Computed values

MnCoPt2 in P4/mmm was studied in PBEsol+DMFT (remark: not the ground state), where its maximum long-time d-shell magnetic moment in the paramagnetic phase equals 3.664 μ_B and its maximum short-time (τ = 0) d-shell moment equals 3.822 μ_B.

Within PBEsol+DMFT, FeZr₃Hf₃Se₂ in P31m, No. 157 (2 + 2 superlattice) is found to have a maximum long-time d-shell magnetic moment in the paramagnetic phase of 0.235 μ_B, a maximum short-time (τ = 0) d-shell moment of 1.765 μ_B and a quasiparticle mass enhancement of 1.077.

Within PBEsol+DMFT, a sheet of Mn2Ga2Se5 (two layers, parallel, Se over Se) is found to have a maximum long-time d-shell magnetic moment in the paramagnetic phase of 4.478 μ_B and a maximum short-time (τ = 0) d-shell moment of 4.523 μ_B.

Within PBEsol+DMFT, Ga₂AuFe in Pmma, No. 51 is found to have a maximum long-time d-shell magnetic moment in the paramagnetic phase of 0.812 μ_B, a maximum short-time (τ = 0) d-shell moment of 1.877 μ_B and a quasiparticle mass enhancement of 1.939.

Within PBEsol+DMFT, WNi2 in Cmcm is found to have a maximum long-time d-shell magnetic moment in the paramagnetic phase of 0.064 μ_B, a maximum short-time (τ = 0) d-shell moment of 1.057 μ_B and a quasiparticle mass enhancement of 1.224.

LaCoGa2Bi in P4/mmm was studied in PBEsol+DMFT, where its maximum long-time d-shell magnetic moment in the paramagnetic phase equals 0.159 μ_B, its maximum short-time (τ = 0) d-shell moment equals 1.342 μ_B and its quasiparticle mass enhancement equals 1.149.

Within PBEsol+DMFT, VSb in P6/mmm is found to have a maximum long-time d-shell magnetic moment in the paramagnetic phase of 0.381 μ_B, a maximum short-time (τ = 0) d-shell moment of 1.919 μ_B and a quasiparticle mass enhancement of 1.423.

PdLuLiSi in F4̄3m, No. 216 was studied in PBEsol+DMFT, where its maximum long-time d-shell magnetic moment in the paramagnetic phase equals 0.003 μ_B and its maximum short-time (τ = 0) d-shell moment equals 0.787 μ_B.